{"formula": "Ni3Cu2Ga8", "sg": "Cmmm, no. 65", "xc": "r²SCAN", "Cu-site V_zz [×10²¹ V/m²]": 0.54, "asymmetry parameter of the electric field gradient at Cu": 0.29, "magnitude of C_Q(Cu) [MHz]": 2.86, "highest nuclear quadrupole resonance frequency of copper [MHz]": 1.45}
{"formula": "CrSiO3", "sg": "C2/c, no. 15", "xc": "r²SCAN+U", "average QTAIM charge of Cr [e]": 1.52, "average QTAIM charge of Si [e]": 3.33, "average QTAIM charge of O [e]": -1.62}
{"formula": "Li4FeP6O18", "sg": "P1, no. 1", "xc": "r²SCAN+U", "average atomic basin volume of lithium from Bader analysis [Å3]": 3.5, "average atomic basin volume of iron from Bader analysis [Å3]": 11.5, "average atomic basin volume of phosphorus from Bader analysis [Å3]": 2.9, "average atomic basin volume of oxygen from Bader analysis [Å3]": 16.7}
{"formula": "La3Ni3Ge", "sg": "C2/m, no. 12", "xc": "r²SCAN", "Ge-site V_zz [×10²¹ V/m²]": 6.60, "asymmetry parameter of the electric field gradient at Ge": 0.01, "magnitude of C_Q(Ge) [MHz]": 31.3, "highest nuclear quadrupole resonance frequency of germanium [MHz]": 5.21}
{"formula": "BaLa3Mg4", "sg": "Pmmm", "xc": "r²SCAN", "absorption cross section per unit volume of a small sphere in water from 400 to 700 nm [μm²/μm³]": 23, "absorption cross section per unit volume of a small sphere in water from 700 to 1350 nm [μm²/μm³]": 5.9}
{"formula": "Rh6PtGa", "sg": "C2/m, no. 12", "xc": "r²SCAN", "worst-axis resistivity scaling figure of merit ρ_0 × λ [×10⁻¹⁶ Ω m²]": 12.9}
{"formula": "LaBi2Sb", "sg": "P4/mmm, no. 123", "xc": "r²SCAN+rVV10", "magnitude of C_Q(Bi) [MHz]": 601, "highest nuclear quadrupole resonance frequency of bismuth [MHz]": 100, "Sb-site V_zz [×10²¹ V/m²]": 38.2, "asymmetry parameter of the electric field gradient at Sb": 0.00, "magnitude of C_Q(Sb) [MHz]": 502, "highest nuclear quadrupole resonance frequency of antimony [MHz]": 151}
{"formula": "VW", "sg": "P4/nmm, no. 129", "xc": "r²SCAN", "calculated VBM–CBM gap [eV]": 0.00}
{"formula": "CsNiUSe3", "sg": "Cmcm, no. 63", "xc": "r²SCAN+rVV10", "Cs 5p orbital occupancy per atom": 6.0, "normalized first moment of the occupied Cs 5p projected density of states about E_F [eV]": -9.01, "Ni 3d orbital occupancy per atom": 8.8, "normalized first moment of the occupied Ni 3d projected density of states about E_F [eV]": -1.68, "U 6d orbital occupancy per atom": 2.6, "U 5f orbital occupancy per atom": 3.0}
{"formula": "YScPdAg", "sg": "F-43m, no. 216", "xc": "r²SCAN", "interband imaginary permittivity ε″ at 3 eV": 3.6, "interband imaginary permittivity ε″ at 5 eV": 7.5}
{"formula": "Lu2PdO4", "sg": "Cmce, no. 64", "xc": "r²SCAN", "electron density-of-states effective mass [m0]": 4.6, "effective density of states at the conduction band edge at 300 K [cm^-3]": 2.5e+20, "energy distance from the lowest conduction band to the next [eV]": 3.00, "hole effective mass [m0]": 2.5, "hole DOS mass m_dh [m0]": 14, "VB effective density of states at 300 K [cm^-3]": 1.3e+21}
{"formula": "BiCrO4", "sg": "P2_1/c, no. 14", "xc": "r²SCAN+U+rVV10 shifted to the HSE06 gap", "refractive index at 21° from [001] at a wavelength of 589 nm": 2.47, "n(589 nm) at 58° from the a axis": 2.63, "n (E ∥ b, λ = 589 nm)": 2.78}